Computed values

Calculations on gaseous BF2(OH) with PBE0-D3(BJ) yield a d_min(B-F), central atom to ligand of 1.317 Å, an upper end of the range of central B to ligand F distances of 1.327 Å, a r(B-O) between the central atom and the ligand of 1.346 Å, an IAO partial charge of the central B atom of 0.95 e and a Q_Bader of the central B of 2.45 e.